At the LAK on r2SCAN geometries level, an O atom (bonded to 1 In, 1 Ga and 2 Zn at 1.94 to 2.18 Å) in amorphous InGaZnO4 of low density (4.75 g/cm³) (defect-free, quenched sample 8) (remark: such values missed their lab check; a learned potential made the glass) shows a C_Q (e²qQ/h) of ¹⁷O of -4.47 MHz.

According to r2SCAN meta-GGA, an O atom (neighbours Ga at 1.88 Å (which has 4 O), Ga at 1.90 Å (4 O), Ga at 1.99 Å (5 O); 3.3 Å from the defect) at an O vacancy (charge +2; the missing O was bonded to 1 In, 1 Ga and 1 Zn; nearest metals Zn at 2.4 Å, In at 2.5 Å, Ga at 2.8 Å, Zn at 3.1 Å and Zn at 3.3 Å) in amorphous indium gallium zinc oxide with an atomic ratio of In:Ga:Zn = 1:3:2 (remark: such values missed their lab check; a learned potential made the glass) has a C_Q (e²qQ/h) of ¹⁷O of 4.43 MHz and an electric-field-gradient (EFG) asymmetry η of 0.26.

At the LAK on r2SCAN geometries level, an O atom (bonded to 3 Ga; 1.70 Å from the defect) at interstitial H (charge -1; as a hydroxyl; nearest metals Ga at 2.5 Å, Ga at 2.6 Å, Ga at 2.6 Å, Ga at 2.6 Å and In at 2.6 Å) in amorphous In-Ga-Zn oxide (In:Ga:Zn = 1:2:1) (remark: such values missed their lab check; a learned potential made the glass; metals trap two of the electrons, and in HSE06 such forms are almost never as stable as charge +1) shows a C_Q (e²qQ/h) of ¹⁷O of -3.88 MHz.

At the r2SCAN meta-GGA level, an O atom (bonded to 2 In and 1 Ga; 3.53 Å from the defect) at an O vacancy holding two H (charge +2; as one H on metal and a hydroxyl; the missing O was bonded to 4 In; nearest metals In at 2.0 Å, In at 2.2 Å, In at 2.3 Å, In at 2.5 Å and Ga at 3.5 Å) in amorphous indium gallium zinc oxide with an atomic ratio of In:Ga:Zn = 3:1:2 (remark: such values missed their lab check; a learned potential made the glass; includes a lasting rearrangement of the glass) shows a C_Q (e²qQ/h) of ¹⁷O of 5.17 MHz and an electric-field-gradient (EFG) asymmetry η of 0.51.

At the r2SCAN meta-GGA level, an O atom (of a hydroxyl; neighbours Ga at 1.83 Å (which has 4 O), In at 2.16 Å (6 O); H at 0.979 Å; 0.98 Å from the defect) at interstitial H (charge -1; as a hydroxyl; nearest metals Ga at 2.3 Å, In at 2.6 Å, Ga at 2.7 Å, In at 3.0 Å and Ga at 3.5 Å) in amorphous In-Ga oxide (In:Ga = 2:1) (remark: such values missed their lab check; a learned potential made the glass; it may ionize in a larger cell; metals trap two of the electrons, and in HSE06 such forms are almost never as stable as charge +1; includes a lasting rearrangement of the glass; the sign means little, as η is near 1) shows a C_Q (e²qQ/h) of ¹⁷O of 5.90 MHz and an electric-field-gradient (EFG) asymmetry η of 0.96.

According to LAK on r2SCAN geometries, an O atom (bonded to 3 In and 1 Zn at 1.99 to 2.41 Å) in amorphous indium gallium zinc oxide with an atomic ratio of In:Ga:Zn = 1:1:4 (melt-quench model no. 1, without defects) (remark: such values missed their lab check; a learned potential made the glass) has a C_Q (e²qQ/h) of ¹⁷O of -2.18 MHz.